Simulation summary

Within r2SCAN+rVV10, Bi3La4N2 [C2/m, No. 12] is found to have a per-atom electron population of the occupied Bi(6p) states of 3.5, a centre of gravity of the occupied Bi 6p states with respect to the Fermi energy of -1.45 eV, a per-atom electron population of the occupied N(2p) states of 3.8 and a centre of gravity of the occupied N 2p states with respect to the Fermi energy of -2.03 eV.